HfAs(001) (Cmcm), film thickness 10.9 Å | HSE12s (remark: doubtful: it includes the strain energy of another functional's geometry) | γ$_{surf}$ 1.9 J/m²
Pt$_{2}$Si (P31m), substitutional Fe impurity at the Si site (9-fold site), 1 of 9 replaced | WC | density of states within about 0.4 eV of the Fermi energy 0.310 states/eV per atom | degree of spin polarisation around E$_{F}$ -1.51 % | net spin magnetization integrated over the cell 4.367 μ_B | maximum local spin moment 3.252 μ_B
CsRbAg$_{2}$HfSe$_{4}$ (P2), neutral Hf vacancy, 36 atoms per supercell | LDA (remark: doubtful: the moment doesn't fit the electron count, so bands are partly filled on this k-mesh) | net spin magnetization integrated over the cell 1.5 μ_B | maximum local spin moment 0.212 μ_B
Rb2LiRhBr6 (P-3m1), (10-10) surface, 6.3 Å film | TM | calculated direct gap E$_{g}$,dir 1.787 eV
NbPtSi(010) (Pnma), film thickness 5.7 Å | LDA (remark: doubtful: it includes the strain energy of another functional's geometry) | γ$_{surf}$ 2.8 J/m²
Fe2Co3Ni2 (R3m) | r2SCAN | length of lattice vector a 2.488 Å | lattice constant c 43.09 Å
TaNb$_{2}$CN$_{2}$ (P3m1), substitutional Se impurity at the C site (site 1 of 2), 1 of 8 replaced | SevenNet-l3i5 (machine-learned potential) | substitution energy 2.3 eV
Sc$_{3}$SeS$_{2}$ (Immm) | SevenNet-0 (machine-learned potential) | lowest optical-branch frequency at the BZ center (negative for an imaginary mode) 91.86 cm-1
Sn$_{6}$SiGe$_{7}$ (R3m) | SevenNet-l3i5+D3(BJ) (machine-learned potential) | stiffness matrix element C44 12.83 GPa | ν (Hill average) 0.371 | calculated Vickers hardness (empirical relation) 2.382 GPa
YNi$_{2}$Sb$_{2}$, (100) surface slab, about 9 Å thick, orientation given in the ordered crystal's axes, with iron in place of the outermost nickel | PBEsol | mean distance to the closest neighbouring atom 2.566 Å | distance between the outermost atomic planes 7.433 Å | shortest interatomic distance between a substituted site and the remainder of the film 2.486 Å
Ag3AuGeSb3 (P4/mmm) | r2SCAN | calculated density 8.771 g cm⁻³ | mean distance to the closest neighbouring atom 2.824 Å | length of lattice vector a 5.668 Å | lattice constant c 5.648 Å | average nearest-neighbor distance around Au (CN = 6) 2.831 Å | average nearest-neighbor distance around Ag (CN = 6) 2.831 Å
LaIr$_{2}$GeSi(100) (I4mm), film thickness 8.3 Å | r2SCAN | γ$_{surf}$ 1.6 J/m²